Relaxed structures from a DFT study of these cases:
- a 2-atom Re cluster on Ir(111)
- a single Re adatom on Ir(111)
- a 3-atom Re cluster on Ir(111)
- a 4-atom Re cluster on Ir(111)
- a 5-atom Re cluster on Ir(111)
- a 6-atom Re cluster on Ir(111)

They can include metastable forms and reference structures, such as a clean host or a free molecule. Learned potentials proposed many of the starting structures, and made any amorphous part.

A slab (Ir64Re), relaxed in r2SCAN+rVV10 with the first 32 atoms held:
65
Lattice="10.8442 0 0 5.4221 9.3913 0 0 0 25.1" pbc="T T F"
Ir 1.356 0.783 2
Ir 4.067 0.783 2
Ir 6.778 0.783 2
Ir 9.489 0.783 2
Ir 2.711 3.13 2
Ir 5.422 3.13 2
Ir 8.133 3.13 2
Ir 10.844 3.13 2
Ir 4.067 5.478 2
Ir 6.778 5.478 2
Ir 9.489 5.478 2
Ir 12.2 5.478 2
Ir 5.422 7.826 2
Ir 8.133 7.826 2
Ir 10.844 7.826 2
Ir 13.555 7.826 2
Ir 2.711 1.565 4.214
Ir 5.422 1.565 4.214
Ir 8.133 1.565 4.214
Ir 10.844 1.565 4.214
Ir 4.067 3.913 4.214
Ir 6.778 3.913 4.214
Ir 9.489 3.913 4.214
Ir 12.2 3.913 4.214
Ir 5.422 6.261 4.214
Ir 8.133 6.261 4.214
Ir 10.844 6.261 4.214
Ir 13.555 6.261 4.214
Ir 6.778 8.609 4.214
Ir 9.489 8.609 4.214
Ir 12.2 8.609 4.214
Ir 14.911 8.609 4.214
Ir 10.844 0.002 6.383
Ir 4.058 2.353 6.386
Ir 6.786 2.353 6.386
Ir 9.494 2.358 6.397
Ir 12.194 2.358 6.397
Ir 5.422 4.698 6.393
Ir 8.144 4.695 6.396
Ir 10.844 4.696 6.42
Ir 13.544 4.695 6.397
Ir 6.779 7.042 6.383
Ir 9.494 7.034 6.397
Ir 12.194 7.034 6.397
Ir 14.909 7.042 6.383
Ir 8.13 9.39 6.393
Ir 10.844 9.381 6.386
Ir 13.558 9.39 6.394
Ir 1.359 0.767 8.566
Ir 4.072 0.786 8.562
Ir 6.771 0.786 8.562
Ir 9.484 0.767 8.566
Ir 2.745 3.11 8.57
Ir 5.422 3.123 8.562
Ir 8.098 3.111 8.57
Ir 4.082 5.483 8.566
Ir 6.762 5.483 8.566
Ir 5.422 7.826 8.555
Ir 8.121 7.837 8.566
Ir 13.567 7.837 8.566
Ir 10.844 7.866 8.57
Ir 10.844 2.977 8.685
Ir 9.355 5.554 8.685
Ir 12.332 5.555 8.685
Re 10.844 4.696 10.258

A slab (Ir64Re), relaxed in RPBE with the first 32 atoms held:
65
Lattice="10.9924 0 0 5.4962 9.5197 0 0 0 25.4431" pbc="T T F"
Ir 1.375 0.794 2.027
Ir 4.122 0.794 2.027
Ir 6.871 0.794 2.027
Ir 9.619 0.794 2.027
Ir 2.748 3.173 2.027
Ir 5.496 3.173 2.027
Ir 8.244 3.173 2.027
Ir 10.992 3.173 2.027
Ir 4.122 5.553 2.027
Ir 6.871 5.553 2.027
Ir 9.619 5.553 2.027
Ir 12.367 5.553 2.027
Ir 5.496 7.933 2.027
Ir 8.244 7.933 2.027
Ir 10.992 7.933 2.027
Ir 13.74 7.933 2.027
Ir 2.748 1.586 4.272
Ir 5.496 1.586 4.272
Ir 8.244 1.586 4.272
Ir 10.992 1.586 4.272
Ir 4.122 3.966 4.272
Ir 6.871 3.966 4.272
Ir 9.619 3.966 4.272
Ir 12.367 3.966 4.272
Ir 5.496 6.347 4.272
Ir 8.244 6.347 4.272
Ir 10.992 6.347 4.272
Ir 13.74 6.347 4.272
Ir 6.871 8.727 4.272
Ir 9.619 8.727 4.272
Ir 12.367 8.727 4.272
Ir 15.115 8.727 4.272
Ir 10.993 0.003 6.467
Ir 4.114 2.385 6.469
Ir 6.879 2.385 6.469
Ir 9.624 2.391 6.482
Ir 12.361 2.391 6.482
Ir 5.496 4.763 6.477
Ir 8.257 4.76 6.482
Ir 10.992 4.76 6.499
Ir 13.728 4.76 6.482
Ir 6.873 7.138 6.467
Ir 9.625 7.129 6.482
Ir 12.36 7.129 6.482
Ir 15.112 7.138 6.467
Ir 8.242 9.518 6.477
Ir 10.993 9.51 6.469
Ir 13.743 9.518 6.477
Ir 1.378 0.777 8.68
Ir 4.128 0.797 8.675
Ir 6.864 0.797 8.675
Ir 9.615 0.777 8.68
Ir 2.786 3.151 8.683
Ir 5.496 3.166 8.675
Ir 8.206 3.151 8.683
Ir 4.138 5.558 8.68
Ir 6.855 5.558 8.68
Ir 5.496 7.933 8.668
Ir 8.232 7.944 8.68
Ir 13.753 7.944 8.68
Ir 10.992 7.977 8.683
Ir 10.993 3.015 8.808
Ir 9.482 5.633 8.808
Ir 12.503 5.632 8.808
Re 10.992 4.76 10.395

A slab (Ir64Re), relaxed in PBEsol with the first 32 atoms held:
65
Lattice="10.834 0 0 5.417 9.3825 0 0 0 25.0764" pbc="T T F"
Ir 1.355 0.782 1.998
Ir 4.063 0.782 1.998
Ir 6.772 0.782 1.998
Ir 9.48 0.782 1.998
Ir 2.708 3.127 1.998
Ir 5.417 3.127 1.998
Ir 8.125 3.127 1.998
Ir 10.834 3.127 1.998
Ir 4.063 5.473 1.998
Ir 6.772 5.473 1.998
Ir 9.48 5.473 1.998
Ir 12.188 5.473 1.998
Ir 5.417 7.819 1.998
Ir 8.125 7.819 1.998
Ir 10.834 7.819 1.998
Ir 13.542 7.819 1.998
Ir 2.708 1.564 4.21
Ir 5.417 1.564 4.21
Ir 8.125 1.564 4.21
Ir 10.834 1.564 4.21
Ir 4.063 3.909 4.21
Ir 6.772 3.909 4.21
Ir 9.48 3.909 4.21
Ir 12.189 3.909 4.21
Ir 5.417 6.255 4.21
Ir 8.125 6.255 4.21
Ir 10.834 6.255 4.21
Ir 13.542 6.255 4.21
Ir 6.772 8.601 4.21
Ir 9.48 8.601 4.21
Ir 12.188 8.601 4.21
Ir 14.897 8.601 4.21
Ir 0 0.002 6.381
Ir 4.056 2.35 6.382
Ir 6.779 2.35 6.382
Ir 9.484 2.355 6.393
Ir 12.184 2.355 6.393
Ir 5.417 4.694 6.389
Ir 8.136 4.691 6.393
Ir 10.834 4.691 6.413
Ir 13.533 4.691 6.393
Ir 6.773 7.036 6.38
Ir 9.486 7.029 6.393
Ir 12.183 7.029 6.393
Ir 14.895 7.036 6.38
Ir 8.124 9.381 6.389
Ir 10.834 9.374 6.382
Ir 13.545 9.381 6.389
Ir 5.417 7.819 8.548
Ir 1.358 0.766 8.558
Ir 4.069 0.786 8.554
Ir 6.765 0.786 8.554
Ir 9.476 0.766 8.558
Ir 2.742 3.109 8.563
Ir 5.417 3.121 8.554
Ir 8.093 3.109 8.563
Ir 4.079 5.478 8.558
Ir 6.756 5.478 8.558
Ir 8.114 7.83 8.558
Ir 13.555 7.83 8.558
Ir 10.834 7.857 8.563
Ir 10.834 2.977 8.669
Ir 9.35 5.549 8.669
Ir 12.319 5.549 8.669
Re 10.834 4.691 10.254

A slab (Ir64Re2), relaxed in r2SCAN+rVV10 with the first 32 atoms held:
66
Lattice="10.8442 0 0 5.4221 9.3913 0 0 0 25.1" pbc="T T F"
Ir 1.356 0.783 2
Ir 4.067 0.783 2
Ir 6.778 0.783 2
Ir 9.489 0.783 2
Ir 2.711 3.13 2
Ir 5.422 3.13 2
Ir 8.133 3.13 2
Ir 10.844 3.13 2
Ir 4.067 5.478 2
Ir 6.778 5.478 2
Ir 9.489 5.478 2
Ir 12.2 5.478 2
Ir 5.422 7.826 2
Ir 8.133 7.826 2
Ir 10.844 7.826 2
Ir 13.555 7.826 2
Ir 2.711 1.565 4.214
Ir 5.422 1.565 4.214
Ir 8.133 1.565 4.214
Ir 10.844 1.565 4.214
Ir 4.067 3.913 4.214
Ir 6.778 3.913 4.214
Ir 9.489 3.913 4.214
Ir 12.2 3.913 4.214
Ir 5.422 6.261 4.214
Ir 8.133 6.261 4.214
Ir 10.844 6.261 4.214
Ir 13.555 6.261 4.214
Ir 6.778 8.609 4.214
Ir 9.489 8.609 4.214
Ir 12.2 8.609 4.214
Ir 14.911 8.609 4.214
Ir 2.716 0.007 6.39
Ir 5.411 0.012 6.413
Ir 1.365 2.353 6.391
Ir 4.064 2.357 6.404
Ir 6.762 2.351 6.398
Ir 9.488 2.352 6.384
Ir 2.718 4.689 6.404
Ir 5.414 4.691 6.394
Ir 8.133 4.696 6.39
Ir 10.853 4.696 6.389
Ir 4.061 7.028 6.398
Ir 6.778 7.043 6.39
Ir 9.492 7.045 6.384
Ir 12.205 7.028 6.413
Ir 5.425 9.388 6.384
Ir 13.544 9.385 6.385
Ir 1.321 0.758 8.556
Ir 6.798 0.763 8.572
Ir 9.48 0.777 8.558
Ir 2.596 3.064 8.609
Ir 8.148 3.127 8.566
Ir 10.805 3.112 8.556
Ir 6.826 5.506 8.561
Ir 9.5 5.48 8.561
Ir 5.427 7.841 8.566
Ir 8.14 7.835 8.562
Ir 10.839 7.823 8.572
Ir 13.548 7.853 8.572
Ir 4.057 0.723 8.653
Ir 5.544 3.191 8.682
Ir 12.144 5.5 8.653
Ir 4.18 5.554 8.682
Re 4.151 2.617 10.478
Re 2.986 4.635 10.478

A slab (Ir64Re2), relaxed in RPBE with the first 32 atoms held:
66
Lattice="10.9924 0 0 5.4962 9.5197 0 0 0 25.4431" pbc="T T F"
Ir 1.375 0.794 2.027
Ir 4.122 0.794 2.027
Ir 6.871 0.794 2.027
Ir 9.619 0.794 2.027
Ir 2.748 3.173 2.027
Ir 5.496 3.173 2.027
Ir 8.244 3.173 2.027
Ir 10.992 3.173 2.027
Ir 4.122 5.553 2.027
Ir 6.871 5.553 2.027
Ir 9.619 5.553 2.027
Ir 12.367 5.553 2.027
Ir 5.496 7.933 2.027
Ir 8.244 7.933 2.027
Ir 10.992 7.933 2.027
Ir 13.74 7.933 2.027
Ir 2.748 1.586 4.272
Ir 5.496 1.586 4.272
Ir 8.244 1.586 4.272
Ir 10.992 1.586 4.272
Ir 4.122 3.966 4.272
Ir 6.871 3.966 4.272
Ir 9.619 3.966 4.272
Ir 12.367 3.966 4.272
Ir 5.496 6.347 4.272
Ir 8.244 6.347 4.272
Ir 10.992 6.347 4.272
Ir 13.74 6.347 4.272
Ir 6.871 8.727 4.272
Ir 9.619 8.727 4.272
Ir 12.367 8.727 4.272
Ir 15.115 8.727 4.272
Ir 2.753 0.008 6.474
Ir 5.485 0.014 6.497
Ir 1.386 2.387 6.478
Ir 4.118 2.391 6.489
Ir 6.853 2.385 6.484
Ir 9.617 2.384 6.465
Ir 2.756 4.751 6.489
Ir 5.488 4.755 6.478
Ir 8.246 4.761 6.473
Ir 11.002 4.76 6.473
Ir 4.118 7.123 6.484
Ir 6.872 7.14 6.473
Ir 9.624 7.143 6.469
Ir 12.373 7.123 6.497
Ir 5.499 9.516 6.465
Ir 13.731 9.514 6.468
Ir 1.335 0.765 8.667
Ir 6.891 0.773 8.685
Ir 9.609 0.788 8.67
Ir 2.621 3.1 8.737
Ir 8.26 3.17 8.678
Ir 10.948 3.154 8.667
Ir 6.923 5.584 8.674
Ir 9.632 5.556 8.674
Ir 5.501 7.949 8.679
Ir 8.254 7.944 8.674
Ir 10.988 7.931 8.684
Ir 13.733 7.961 8.685
Ir 4.113 0.737 8.771
Ir 5.627 3.238 8.804
Ir 4.244 5.634 8.804
Ir 12.313 5.573 8.771
Re 4.212 2.659 10.619
Re 3.035 4.698 10.619

A slab (Ir64Re2), relaxed in PBEsol with the first 32 atoms held:
66
Lattice="10.834 0 0 5.417 9.3825 0 0 0 25.0764" pbc="T T F"
Ir 1.355 0.782 1.998
Ir 4.063 0.782 1.998
Ir 6.772 0.782 1.998
Ir 9.48 0.782 1.998
Ir 2.708 3.127 1.998
Ir 5.417 3.127 1.998
Ir 8.125 3.127 1.998
Ir 10.834 3.127 1.998
Ir 4.063 5.473 1.998
Ir 6.772 5.473 1.998
Ir 9.48 5.473 1.998
Ir 12.188 5.473 1.998
Ir 5.417 7.819 1.998
Ir 8.125 7.819 1.998
Ir 10.834 7.819 1.998
Ir 13.542 7.819 1.998
Ir 2.708 1.564 4.21
Ir 5.417 1.564 4.21
Ir 8.125 1.564 4.21
Ir 10.834 1.564 4.21
Ir 4.063 3.909 4.21
Ir 6.772 3.909 4.21
Ir 9.48 3.909 4.21
Ir 12.189 3.909 4.21
Ir 5.417 6.255 4.21
Ir 8.125 6.255 4.21
Ir 10.834 6.255 4.21
Ir 13.542 6.255 4.21
Ir 6.772 8.601 4.21
Ir 9.48 8.601 4.21
Ir 12.188 8.601 4.21
Ir 14.897 8.601 4.21
Ir 2.713 0.007 6.386
Ir 5.407 0.013 6.407
Ir 1.361 2.35 6.385
Ir 6.757 2.349 6.394
Ir 9.478 2.349 6.378
Ir 4.061 2.356 6.4
Ir 2.716 4.684 6.4
Ir 5.411 4.688 6.389
Ir 8.128 4.692 6.385
Ir 10.842 4.691 6.386
Ir 4.059 7.023 6.394
Ir 6.774 7.038 6.385
Ir 9.485 7.04 6.382
Ir 12.194 7.022 6.407
Ir 5.419 9.38 6.378
Ir 13.534 9.377 6.38
Ir 1.319 0.757 8.548
Ir 9.47 0.776 8.549
Ir 10.795 3.109 8.548
Ir 4.053 0.727 8.639
Ir 6.79 0.763 8.565
Ir 2.592 3.06 8.6
Ir 8.14 3.125 8.556
Ir 6.819 5.501 8.552
Ir 9.491 5.476 8.552
Ir 12.136 5.492 8.639
Ir 5.422 7.832 8.556
Ir 8.133 7.827 8.552
Ir 10.83 7.816 8.563
Ir 13.536 7.844 8.565
Ir 5.537 3.188 8.67
Ir 4.175 5.547 8.67
Re 4.143 2.607 10.47
Re 2.975 4.629 10.47

A slab (Ir64Re3, net moment 0.6 μB), relaxed in r2SCAN+rVV10 with the first 32 atoms held:
67
Lattice="10.8442 0 0 5.4221 9.3913 0 0 0 25.1" pbc="T T F"
Ir 1.356 0.783 2
Ir 4.067 0.783 2
Ir 6.778 0.783 2
Ir 9.489 0.783 2
Ir 2.711 3.13 2
Ir 5.422 3.13 2
Ir 8.133 3.13 2
Ir 10.844 3.13 2
Ir 4.067 5.478 2
Ir 6.778 5.478 2
Ir 9.489 5.478 2
Ir 12.2 5.478 2
Ir 5.422 7.826 2
Ir 8.133 7.826 2
Ir 10.844 7.826 2
Ir 13.555 7.826 2
Ir 2.711 1.565 4.214
Ir 5.422 1.565 4.214
Ir 8.133 1.565 4.214
Ir 10.844 1.565 4.214
Ir 4.067 3.913 4.214
Ir 6.778 3.913 4.214
Ir 9.489 3.913 4.214
Ir 12.2 3.913 4.214
Ir 5.422 6.261 4.214
Ir 8.133 6.261 4.214
Ir 10.844 6.261 4.214
Ir 13.555 6.261 4.214
Ir 6.778 8.609 4.214
Ir 9.489 8.609 4.214
Ir 12.2 8.609 4.214
Ir 14.911 8.609 4.214
Ir 8.137 0.006 6.397
Ir 10.841 0.006 6.397
Ir 4.067 2.356 6.383
Ir 6.795 2.358 6.405
Ir 9.489 2.357 6.399
Ir 12.182 2.358 6.405
Ir 5.429 4.695 6.396
Ir 8.141 4.691 6.4
Ir 10.836 4.691 6.4
Ir 13.548 4.695 6.396
Ir 4.067 7.044 6.388
Ir 6.781 7.038 6.396
Ir 9.489 7.022 6.407
Ir 12.196 7.038 6.396
Ir 8.127 9.387 6.383
Ir 10.851 9.387 6.383
Ir 1.381 0.759 8.567
Ir 4.067 0.782 8.559
Ir 6.752 0.758 8.567
Ir 2.746 3.121 8.567
Ir 5.387 3.121 8.567
Ir 8.047 3.08 8.627
Ir 10.93 3.08 8.627
Ir 4.067 5.486 8.569
Ir 9.489 5.576 8.632
Ir 5.416 7.822 8.569
Ir 13.562 7.822 8.569
Ir 8.124 7.86 8.568
Ir 10.854 7.86 8.568
Ir 9.489 0.729 8.661
Ir 6.73 5.505 8.659
Ir 12.247 5.505 8.659
Re 9.489 2.508 10.591
Re 8.269 4.617 10.592
Re 10.709 4.617 10.592

A slab (Ir64Re3, net moment 0.4 μB), relaxed in r2SCAN+rVV10 with the first 32 atoms held:
67
Lattice="10.8442 0 0 5.4221 9.3913 0 0 0 25.1" pbc="T T F"
Ir 1.356 0.783 2
Ir 4.067 0.783 2
Ir 6.778 0.783 2
Ir 9.489 0.783 2
Ir 2.711 3.13 2
Ir 5.422 3.13 2
Ir 8.133 3.13 2
Ir 10.844 3.13 2
Ir 4.067 5.478 2
Ir 6.778 5.478 2
Ir 9.489 5.478 2
Ir 12.2 5.478 2
Ir 5.422 7.826 2
Ir 8.133 7.826 2
Ir 10.844 7.826 2
Ir 13.555 7.826 2
Ir 2.711 1.565 4.214
Ir 5.422 1.565 4.214
Ir 8.133 1.565 4.214
Ir 10.844 1.565 4.214
Ir 4.067 3.913 4.214
Ir 6.778 3.913 4.214
Ir 9.489 3.913 4.214
Ir 12.2 3.913 4.214
Ir 5.422 6.261 4.214
Ir 8.133 6.261 4.214
Ir 10.844 6.261 4.214
Ir 13.555 6.261 4.214
Ir 6.778 8.609 4.214
Ir 9.489 8.609 4.214
Ir 12.2 8.609 4.214
Ir 14.911 8.609 4.214
Ir 2.717 0.009 6.405
Ir 5.416 0.007 6.39
Ir 1.37 2.348 6.391
Ir 4.069 2.351 6.406
Ir 6.77 2.352 6.399
Ir 9.489 2.352 6.387
Ir 2.726 4.686 6.401
Ir 5.42 4.692 6.406
Ir 8.124 4.697 6.389
Ir 10.844 4.697 6.391
Ir 4.074 7.03 6.391
Ir 6.772 7.034 6.404
Ir 9.484 7.046 6.387
Ir 12.198 7.043 6.391
Ir 5.435 9.384 6.395
Ir 13.551 9.389 6.387
Ir 1.339 0.772 8.574
Ir 6.809 0.764 8.558
Ir 9.494 0.78 8.561
Ir 5.529 3.07 8.601
Ir 8.165 3.113 8.558
Ir 10.824 3.126 8.565
Ir 9.488 5.48 8.565
Ir 12.158 5.502 8.566
Ir 5.423 7.845 8.574
Ir 8.137 7.824 8.574
Ir 10.842 7.826 8.565
Ir 13.548 7.846 8.565
Ir 4.071 0.696 8.671
Ir 2.585 3.188 8.653
Ir 6.856 5.518 8.671
Ir 3.953 5.558 8.652
Re 3.975 2.509 10.483
Re 5.24 4.699 10.483
Re 4.495 3.669 12.441

A slab (Ir64Re3), relaxed in RPBE with the first 32 atoms held:
67
Lattice="10.9924 0 0 5.4962 9.5197 0 0 0 25.4431" pbc="T T F"
Ir 1.375 0.794 2.027
Ir 4.122 0.794 2.027
Ir 6.871 0.794 2.027
Ir 9.619 0.794 2.027
Ir 2.748 3.173 2.027
Ir 5.496 3.173 2.027
Ir 8.244 3.173 2.027
Ir 10.992 3.173 2.027
Ir 4.122 5.553 2.027
Ir 6.871 5.553 2.027
Ir 9.619 5.553 2.027
Ir 12.367 5.553 2.027
Ir 5.496 7.933 2.027
Ir 8.244 7.933 2.027
Ir 10.992 7.933 2.027
Ir 13.74 7.933 2.027
Ir 2.748 1.586 4.272
Ir 5.496 1.586 4.272
Ir 8.244 1.586 4.272
Ir 10.992 1.586 4.272
Ir 4.122 3.966 4.272
Ir 6.871 3.966 4.272
Ir 9.619 3.966 4.272
Ir 12.367 3.966 4.272
Ir 5.496 6.347 4.272
Ir 8.244 6.347 4.272
Ir 10.992 6.347 4.272
Ir 13.74 6.347 4.272
Ir 6.871 8.727 4.272
Ir 9.619 8.727 4.272
Ir 12.367 8.727 4.272
Ir 15.115 8.727 4.272
Ir 8.249 0.007 6.483
Ir 10.988 0.007 6.483
Ir 4.122 2.388 6.464
Ir 6.891 2.392 6.493
Ir 9.618 2.391 6.488
Ir 12.346 2.392 6.493
Ir 5.505 4.761 6.482
Ir 8.254 4.755 6.488
Ir 10.983 4.755 6.488
Ir 13.732 4.761 6.482
Ir 4.122 7.14 6.473
Ir 6.874 7.133 6.482
Ir 9.618 7.116 6.493
Ir 12.363 7.133 6.482
Ir 8.238 9.516 6.464
Ir 10.999 9.516 6.464
Ir 1.402 0.767 8.679
Ir 4.122 0.793 8.669
Ir 6.842 0.767 8.679
Ir 8.154 3.121 8.747
Ir 11.083 3.121 8.747
Ir 2.785 3.162 8.679
Ir 5.459 3.162 8.679
Ir 4.122 5.562 8.684
Ir 9.618 5.658 8.747
Ir 5.489 7.929 8.685
Ir 13.748 7.929 8.685
Ir 8.235 7.971 8.679
Ir 11.002 7.971 8.679
Ir 9.618 0.736 8.786
Ir 6.82 5.582 8.786
Ir 12.417 5.582 8.786
Re 9.618 2.549 10.724
Re 8.389 4.676 10.723
Re 10.848 4.676 10.723

A slab (Ir64Re3), relaxed in PBEsol with the first 32 atoms held:
67
Lattice="10.834 0 0 5.417 9.3825 0 0 0 25.0764" pbc="T T F"
Ir 1.355 0.782 1.998
Ir 4.063 0.782 1.998
Ir 6.772 0.782 1.998
Ir 9.48 0.782 1.998
Ir 2.708 3.127 1.998
Ir 5.417 3.127 1.998
Ir 8.125 3.127 1.998
Ir 10.834 3.127 1.998
Ir 4.063 5.473 1.998
Ir 6.772 5.473 1.998
Ir 9.48 5.473 1.998
Ir 12.188 5.473 1.998
Ir 5.417 7.819 1.998
Ir 8.125 7.819 1.998
Ir 10.834 7.819 1.998
Ir 13.542 7.819 1.998
Ir 2.708 1.564 4.21
Ir 5.417 1.564 4.21
Ir 8.125 1.564 4.21
Ir 10.834 1.564 4.21
Ir 4.063 3.909 4.21
Ir 6.772 3.909 4.21
Ir 9.48 3.909 4.21
Ir 12.189 3.909 4.21
Ir 5.417 6.255 4.21
Ir 8.125 6.255 4.21
Ir 10.834 6.255 4.21
Ir 13.542 6.255 4.21
Ir 6.772 8.601 4.21
Ir 9.48 8.601 4.21
Ir 12.188 8.601 4.21
Ir 14.897 8.601 4.21
Ir 8.129 0.006 6.394
Ir 10.831 0.006 6.394
Ir 4.063 2.352 6.377
Ir 6.787 2.355 6.402
Ir 9.48 2.356 6.395
Ir 12.172 2.355 6.402
Ir 5.424 4.691 6.394
Ir 8.134 4.686 6.395
Ir 10.826 4.686 6.395
Ir 13.536 4.691 6.394
Ir 4.063 7.037 6.386
Ir 6.775 7.031 6.394
Ir 9.48 7.018 6.402
Ir 12.185 7.031 6.394
Ir 8.12 9.379 6.377
Ir 10.84 9.379 6.377
Ir 4.063 0.782 8.549
Ir 1.38 0.758 8.561
Ir 6.746 0.758 8.561
Ir 2.742 3.118 8.561
Ir 5.383 3.118 8.561
Ir 8.04 3.078 8.613
Ir 10.919 3.078 8.613
Ir 4.063 5.481 8.564
Ir 6.724 5.501 8.65
Ir 12.236 5.501 8.65
Ir 9.48 5.572 8.614
Ir 5.41 7.815 8.564
Ir 13.55 7.815 8.564
Ir 8.117 7.853 8.561
Ir 10.843 7.853 8.561
Ir 9.48 0.728 8.65
Re 9.48 2.507 10.571
Re 8.263 4.612 10.57
Re 10.696 4.612 10.569

A slab (Ir64Re3, net moment 0.6 μB), relaxed in RPBE with the first 32 atoms held:
67
Lattice="10.9924 0 0 5.4962 9.5197 0 0 0 25.4431" pbc="T T F"
Ir 1.375 0.794 2.027
Ir 4.122 0.794 2.027
Ir 6.871 0.794 2.027
Ir 9.619 0.794 2.027
Ir 2.748 3.173 2.027
Ir 5.496 3.173 2.027
Ir 8.244 3.173 2.027
Ir 10.992 3.173 2.027
Ir 4.122 5.553 2.027
Ir 6.871 5.553 2.027
Ir 9.619 5.553 2.027
Ir 12.367 5.553 2.027
Ir 5.496 7.933 2.027
Ir 8.244 7.933 2.027
Ir 10.992 7.933 2.027
Ir 13.74 7.933 2.027
Ir 2.748 1.586 4.272
Ir 5.496 1.586 4.272
Ir 8.244 1.586 4.272
Ir 10.992 1.586 4.272
Ir 4.122 3.966 4.272
Ir 6.871 3.966 4.272
Ir 9.619 3.966 4.272
Ir 12.367 3.966 4.272
Ir 5.496 6.347 4.272
Ir 8.244 6.347 4.272
Ir 10.992 6.347 4.272
Ir 13.74 6.347 4.272
Ir 6.871 8.727 4.272
Ir 9.619 8.727 4.272
Ir 12.367 8.727 4.272
Ir 15.115 8.727 4.272
Ir 2.755 0.01 6.49
Ir 5.49 0.007 6.475
Ir 1.39 2.38 6.476
Ir 4.125 2.384 6.491
Ir 6.862 2.385 6.483
Ir 9.619 2.385 6.469
Ir 2.765 4.75 6.486
Ir 5.495 4.755 6.491
Ir 8.235 4.762 6.474
Ir 10.993 4.762 6.475
Ir 4.13 7.126 6.476
Ir 6.865 7.129 6.49
Ir 9.614 7.143 6.471
Ir 12.365 7.139 6.475
Ir 5.509 9.513 6.477
Ir 13.737 9.517 6.469
Ir 1.356 0.782 8.686
Ir 6.903 0.772 8.67
Ir 9.623 0.79 8.672
Ir 5.606 3.11 8.721
Ir 8.279 3.155 8.67
Ir 10.972 3.17 8.676
Ir 9.616 5.556 8.677
Ir 12.324 5.578 8.678
Ir 8.249 7.93 8.688
Ir 10.989 7.934 8.677
Ir 5.497 7.954 8.686
Ir 13.733 7.953 8.676
Ir 4.127 0.71 8.793
Ir 2.621 3.23 8.774
Ir 4.01 5.635 8.774
Ir 6.945 5.591 8.792
Re 4.03 2.554 10.636
Re 5.299 4.752 10.636
Re 4.536 3.727 12.612

A slab (Ir64Re3), relaxed in PBEsol with the first 32 atoms held:
67
Lattice="10.834 0 0 5.417 9.3825 0 0 0 25.0764" pbc="T T F"
Ir 1.355 0.782 1.998
Ir 4.063 0.782 1.998
Ir 6.772 0.782 1.998
Ir 9.48 0.782 1.998
Ir 2.708 3.127 1.998
Ir 5.417 3.127 1.998
Ir 8.125 3.127 1.998
Ir 10.834 3.127 1.998
Ir 4.063 5.473 1.998
Ir 6.772 5.473 1.998
Ir 9.48 5.473 1.998
Ir 12.188 5.473 1.998
Ir 5.417 7.819 1.998
Ir 8.125 7.819 1.998
Ir 10.834 7.819 1.998
Ir 13.542 7.819 1.998
Ir 2.708 1.564 4.21
Ir 5.417 1.564 4.21
Ir 8.125 1.564 4.21
Ir 10.834 1.564 4.21
Ir 4.063 3.909 4.21
Ir 6.772 3.909 4.21
Ir 9.48 3.909 4.21
Ir 12.189 3.909 4.21
Ir 5.417 6.255 4.21
Ir 8.125 6.255 4.21
Ir 10.834 6.255 4.21
Ir 13.542 6.255 4.21
Ir 6.772 8.601 4.21
Ir 9.48 8.601 4.21
Ir 12.188 8.601 4.21
Ir 14.897 8.601 4.21
Ir 2.714 0.008 6.4
Ir 5.412 0.007 6.387
Ir 1.363 2.342 6.382
Ir 4.063 2.348 6.402
Ir 6.765 2.349 6.392
Ir 9.48 2.35 6.383
Ir 2.724 4.683 6.393
Ir 5.415 4.69 6.402
Ir 8.117 4.692 6.387
Ir 10.834 4.692 6.387
Ir 4.07 7.031 6.382
Ir 6.767 7.028 6.4
Ir 9.476 7.039 6.385
Ir 12.187 7.036 6.387
Ir 5.428 9.376 6.391
Ir 13.539 9.381 6.383
Ir 1.341 0.774 8.566
Ir 6.8 0.764 8.551
Ir 9.485 0.779 8.552
Ir 5.514 3.071 8.587
Ir 8.155 3.111 8.551
Ir 10.819 3.125 8.555
Ir 2.598 3.178 8.633
Ir 3.964 5.543 8.633
Ir 9.48 5.475 8.555
Ir 12.154 5.493 8.556
Ir 5.417 7.834 8.566
Ir 8.13 7.816 8.566
Ir 10.833 7.818 8.555
Ir 13.537 7.834 8.555
Ir 4.067 0.705 8.654
Ir 6.84 5.508 8.654
Re 3.982 2.514 10.511
Re 5.231 4.677 10.511
Re 4.542 3.632 12.437

A slab (Ir64Re4, net moment 1 μB), relaxed in r2SCAN+rVV10 with the first 32 atoms held:
68
Lattice="10.8442 0 0 5.4221 9.3913 0 0 0 25.1" pbc="T T F"
Ir 1.356 0.783 2
Ir 4.067 0.783 2
Ir 6.778 0.783 2
Ir 9.489 0.783 2
Ir 2.711 3.13 2
Ir 5.422 3.13 2
Ir 8.133 3.13 2
Ir 10.844 3.13 2
Ir 4.067 5.478 2
Ir 6.778 5.478 2
Ir 9.489 5.478 2
Ir 12.2 5.478 2
Ir 5.422 7.826 2
Ir 8.133 7.826 2
Ir 10.844 7.826 2
Ir 13.555 7.826 2
Ir 2.711 1.565 4.214
Ir 5.422 1.565 4.214
Ir 8.133 1.565 4.214
Ir 10.844 1.565 4.214
Ir 4.067 3.913 4.214
Ir 6.778 3.913 4.214
Ir 9.489 3.913 4.214
Ir 12.2 3.913 4.214
Ir 5.422 6.261 4.214
Ir 8.133 6.261 4.214
Ir 10.844 6.261 4.214
Ir 13.555 6.261 4.214
Ir 6.778 8.609 4.214
Ir 9.489 8.609 4.214
Ir 12.2 8.609 4.214
Ir 14.911 8.609 4.214
Ir 2.697 0 6.405
Ir 8.147 0 6.405
Ir 10.844 0.005 6.389
Ir 1.359 2.347 6.39
Ir 4.063 2.346 6.387
Ir 6.781 2.346 6.387
Ir 9.484 2.347 6.39
Ir 5.422 4.699 6.391
Ir 8.142 4.693 6.404
Ir 10.844 4.69 6.385
Ir 13.546 4.693 6.404
Ir 9.486 7.027 6.401
Ir 12.202 7.027 6.401
Ir 4.07 7.051 6.401
Ir 6.773 7.051 6.401
Ir 10.844 9.389 6.394
Ir 10.844 3.147 8.526
Ir 1.441 0.743 8.635
Ir 9.403 0.743 8.635
Ir 4.089 0.768 8.569
Ir 6.755 0.768 8.569
Ir 5.422 3.135 8.569
Ir 4.083 5.493 8.571
Ir 6.761 5.493 8.571
Ir 9.461 5.506 8.647
Ir 12.227 5.506 8.647
Ir 8.151 7.8 8.575
Ir 10.844 7.836 8.576
Ir 13.537 7.8 8.575
Ir 2.804 3.161 8.657
Ir 8.04 3.161 8.657
Ir 5.422 7.833 8.684
Re 10.844 0.349 10.623
Re 9.512 2.486 10.579
Re 12.175 2.485 10.579
Re 10.844 4.468 10.68
